DFT results

- a 5-atom Mg cluster on bare Ge(100), with buckled dimers (p(2×2)), lowest form found, unreacted with the surface: rev-vdW-DF2 (remark: the same calculation in r2SCAN+rVV10 missed its lab check; an atom lies within the surface; a larger cell may hold a lower, longer shape; the flat form isn't level) energy gain per atom on clustering of isolated adatoms (positive if clustering is favourable) 0.12 eV, formation energy per atom relative to the bulk metal -0.25 eV, E<sub>b</sub>/n relative to isolated gas-phase atoms (positive = bound) 1.63 eV, energy required to break up into separate 3- and 2-atom clusters on the surface 0.38 eV
- cluster of 6 In atoms on W(110) precovered with 0.5 ML of O at threefold sites in a (2×1) pattern, lowest form found, unreacted with the surface: RPBE (remark: the same calculation in r2SCAN+rVV10 missed its lab check; a larger cell may hold a lower, longer shape; the flat form isn't level) energy gain per atom on clustering of isolated adatoms (positive if clustering is favourable) -0.10 eV, E<sub>b</sub>/n relative to isolated gas-phase atoms (positive = bound) 1.97 eV, energy required to break up into separate 3- and 3-atom clusters on the surface -0.55 eV
- a 2-atom Mg cluster on Si(111), with one CH3 on each top Si atom, lowest form found, unreacted with the surface: rev-vdW-DF2 (remark: the same calculation in r2SCAN+rVV10 missed its lab check) energy gain per atom on clustering of isolated adatoms (positive if clustering is favourable) 0.04 eV, reaction energy for cluster(N) → cluster(N−1) + isolated adatom, all adsorbed 0.07 eV, formation energy per atom relative to the bulk metal 1.22 eV, E<sub>b</sub>/n relative to isolated gas-phase atoms (positive = bound) 0.16 eV
- Sn_4 on β-Si<sub>3</sub>N<sub>4</sub>(10-10) (4.5 NH<sub>2</sub> nm⁻² and 4.5 NH nm⁻²), lowest form found, unreacted with the surface: rev-vdW-DF2 (remark: the same calculation in r2SCAN+rVV10 missed its lab check; may include a change of the surface itself) energy gain per atom on clustering of isolated adatoms (positive if clustering is favourable) 1.29 eV, reaction energy for cluster(N) → cluster(N−1) + isolated adatom, all adsorbed 2.38 eV, energy required to break up into separate 2- and 2-atom clusters on the surface 2.07 eV